Formula & Symmetry & Method & Theoretical band gap [eV] \\
\hline
ClCuO$_2$Sr$_2$ & R$\bar{3}$m & HSE06 & 4.19 \\
CaGa$_3$Mg & I$\bar{4}$m2 & r²SCAN & 0.00 \\
Ni6HgIn5 & Pmmm & r2SCAN+rVV10 & 0.00 \\
Ge$_4$I$_2$Te$_3$ & Cm & HSE06 & 1.28 \\